Calculated properties

WC run on AgInS2 (Pna21), (010) surface, 4.1 Å film finished: ionization potential = 6.0 eV
AM05 run on HfSSe, neutral Se on the S site (Se_S) in a sheet, 36-site supercell finished: ionization potential = 5.8 eV
hybrid DFT (HSE06) run on monoclinic RuAs4 (P21/c, #14), (010) surface, d_slab = 10.2 Å (remark: doubtful: the step to a band edge, which was taken from another method's bands, may not hold here) finished: ionization potential = 5.3 eV
DFT-PBEsol run on Ga2AlAs3 (Imm2), (010) surface, 6.0 Å film finished: ionization potential = 5.2 eV
hybrid DFT (HSE06) run on trigonal HgCdSe2 (P3m1, #156), (11-20) surface, d_slab = 4.4 Å finished: ionization potential = 6.3 eV
r2SCAN+D3(BJ) run on GaAlAsSb (P3m1), (11-20) surface, 8.5 Å film finished: ionization potential = 5.3 eV
DFT-PBE run on cuprite-type argentous oxide, (111) surface, d_slab = 5.6 Å finished: ionization potential = 5.4 eV
LAK run on ferroelectric sodium nitrite, (100) surface, d_slab = 7.1 Å finished: ionization potential = 5.9 eV